First-principles data

| Crystal | Symmetry | Method | Result |
|---|---|---|---|
| NaTiF5 | C2/c | r2SCAN shifted to the HSE06 gap | refractive index at 589 nm (along c) 1.43; refractive index at 589 nm (along b) 1.53; refractive index at 589 nm (perpendicular to the bc plane) 1.55 |
| Br2 F12 Pb7 | No. 174 | r2SCAN shifted to the HSE06 gap+SOC | refractive index at 589 nm (across c) 2.06; refractive index at 589 nm (along c) 2.10 |
| Bi1 I1 Mg1 Sr1 | No. 166 | r2SCAN shifted to the HSE06 gap+SOC | refractive index at 589 nm (across c) 3.14; refractive index at 589 nm (along c) 3.01 |
| C₁₄H₃₂B₂MnO₁₈ | No. 2 | r2SCAN+rVV10 shifted to the HSE06 gap | refractive index at 589 nm (along a) 1.47; refractive index at 589 nm (nearly perpendicular to the ac plane) 1.68; refractive index at 589 nm (at 4° from c) 1.73 |
| C16H19NO2 | P21 | r2SCAN+rVV10 shifted to the HSE06 gap | refractive index at 589 nm (nearly perpendicular to the ab plane) 1.63; refractive index at 589 nm (along b) 1.72; refractive index at 589 nm (at 6° from a) 1.79 |
| BaB2Te2S6 | P-1 | r2SCAN+rVV10 shifted to the HSE06 gap | refractive index at 589 nm (at 10° from a) 1.72; refractive index at 589 nm (nearly perpendicular to the ac plane) 2.77; refractive index at 589 nm (at 5° from c) 3.85 |
| Ag1 Ba1 Ca2 F8 | No. 2 | r2SCAN shifted to the HSE06 gap | refractive index at 589 nm (at 49° from b) 1.50; refractive index at 589 nm (at 44° from c) 1.58; refractive index at 589 nm (at 41° from b) 1.65 |
| B4 O8 Po1 | No. 15 | r2SCAN shifted to the HSE06 gap+SOC | refractive index at 589 nm (along b) 1.97; refractive index at 589 nm (at 28° from a) 2.03; refractive index at 589 nm (at 53° from c) 2.09 |
| Co1 Nd2 O6 Pt1 | No. 14 | r2SCAN+U shifted to the HSE06 gap | refractive index at 589 nm (perpendicular to the bc plane) 2.39; refractive index at 589 nm (along c) 2.41; refractive index at 589 nm (along b) 2.44 |
| Br4 F2 K2 U1 | No. 12 | r2SCAN+U shifted to the HSE06 gap | refractive index at 589 nm (at 44° from c) 1.65; refractive index at 589 nm (at 34° from a) 1.75; refractive index at 589 nm (along b) 1.78 |
| Cl3 I1 Ta1 | No. 71 | r2SCAN+rVV10 shifted to the HSE06 gap | refractive index at 589 nm (along a) 2.61; refractive index at 589 nm (along b) 2.50; refractive index at 589 nm (along c) 2.26 |
| Mn2NbV3O12 | P1 | r2SCAN+U shifted to the HSE06 gap | refractive index at 589 nm (at 41° from b) 2.41; refractive index at 589 nm (at 41° from c) 2.45; refractive index at 589 nm (at 27° from a) 2.76 |
| C₂H₉N₄O₄PS | No. 2 | r2SCAN+rVV10 shifted to the HSE06 gap | refractive index at 589 nm (at 39° from a) 1.52; refractive index at 589 nm (at 31° from b) 1.76; refractive index at 589 nm (at 49° from c) 1.81 |
| Cl5 Na1 Tc1 | No. 15 | r2SCAN+rVV10 shifted to the HSE06 gap | refractive index at 589 nm (at 3° from a) 2.24; refractive index at 589 nm (nearly perpendicular to the ab plane) 2.28; refractive index at 589 nm (along b) 2.31 |
| Cl4 Na2 Np1 O2 | No. 12 | r2SCAN shifted to the HSE06 gap | refractive index at 589 nm (nearly perpendicular to the ab plane) 1.70; refractive index at 589 nm (at 6° from a) 1.73; refractive index at 589 nm (along b) 1.75 |
| Br2 Cl1 Rb3 | No. 164 | r2SCAN+rVV10 shifted to the HSE06 gap | refractive index at 589 nm (across c) 1.60; refractive index at 589 nm (along c) 1.61 |
| C₆H₆CdN₁₀O₂S | No. 2 | r2SCAN+rVV10 shifted to the HSE06 gap | refractive index at 589 nm (at 21° from a) 1.60; refractive index at 589 nm (at 22° from c) 1.85; refractive index at 589 nm (at 38° from b) 1.93 |
| F8 Mo1 Ra2 | No. 12 | r2SCAN+U shifted to the HSE06 gap | refractive index at 589 nm (along b) 1.53; refractive index at 589 nm (at 42° from c) 1.56; refractive index at 589 nm (at 23° from a) 1.58 |
| K2 Li1 Na1 O2 | No. 72 | r2SCAN shifted to the HSE06 gap | refractive index at 589 nm (along a) 1.72; refractive index at 589 nm (along b) 1.73; refractive index at 589 nm (along c) 1.70 |
| K1 O12 Ta3 Te2 | No. 57 | r2SCAN shifted to the HSE06 gap | refractive index at 589 nm (along a) 2.14; refractive index at 589 nm (along b) 2.02; refractive index at 589 nm (along c) 2.13 |
| Mn1 Na3 S6 Ti2 | No. 2 | r2SCAN shifted to the HSE06 gap | refractive index at 589 nm (at 54° from b) 2.89; refractive index at 589 nm (at 27° from c) 2.71; refractive index at 589 nm (at 21° from a) 3.05 |
| Am1 O12 P4 Rb2 | No. 82 | r2SCAN shifted to the HSE06 gap | refractive index at 589 nm (across c) 1.63; refractive index at 589 nm (along c) 1.65 |
| C₃H₄N₃ORbS₃ | No. 2 | r2SCAN+rVV10 shifted to the HSE06 gap | refractive index at 589 nm (at 27° from a) 1.68; refractive index at 589 nm (nearly perpendicular to the ac plane) 2.16; refractive index at 589 nm (at 35° from c) 2.33 |
| K2Ag4Se3 | C2/m | r2SCAN shifted to the HSE06 gap | refractive index at 589 nm (at 4° from c) 2.64; refractive index at 589 nm (nearly perpendicular to the bc plane) 2.77; refractive index at 589 nm (along b) 2.87 |
| Bi1 Cs1 Ge1 S4 | No. 14 | r2SCAN shifted to the HSE06 gap+SOC | refractive index at 589 nm (nearly perpendicular to the ab plane) 2.69; refractive index at 589 nm (along b) 2.91; refractive index at 589 nm (at 10° from a) 2.94 |
| LaMg2NbN4 | Pmn21 | r2SCAN shifted to the HSE06 gap | refractive index at 589 nm (along a) 2.52; refractive index at 589 nm (along b) 2.43; refractive index at 589 nm (along c) 2.45 |
| Ca1 Na1 Nb1 O4 | No. 63 | r2SCAN shifted to the HSE06 gap | refractive index at 589 nm (along a) 1.80; refractive index at 589 nm (along b) 1.86; refractive index at 589 nm (along c) 1.83 |
| RbMgScO3 | Cmcm | r2SCAN shifted to the HSE06 gap | refractive index at 589 nm (along a) 1.80; refractive index at 589 nm (along b) 1.86; refractive index at 589 nm (along c) 1.80 |
| H2 O2 P1 Rb1 | No. 62 | r2SCAN shifted to the HSE06 gap | refractive index at 589 nm (along a) 1.52; refractive index at 589 nm (along b) 1.57; refractive index at 589 nm (along c) 1.55 |
| Rb6Ta4S25 | C2/c | r2SCAN+rVV10 shifted to the HSE06 gap | refractive index at 589 nm (along b) 2.34; refractive index at 589 nm (at 6° from c) 2.35; refractive index at 589 nm (nearly perpendicular to the bc plane) 2.50 |
| Cs1 F6 Hg1 Sr1 | No. 74 | r2SCAN shifted to the HSE06 gap | refractive index at 589 nm (along a) 2.11; refractive index at 589 nm (along b) 1.49; refractive index at 589 nm (along c) 2.34 |
| Ni2VO3(PO4) | Cm | r2SCAN+U shifted to the HSE06 gap | refractive index at 589 nm (at 4° from a) 2.03; refractive index at 589 nm (along b) 2.12; refractive index at 589 nm (nearly perpendicular to the ab plane) 2.14 |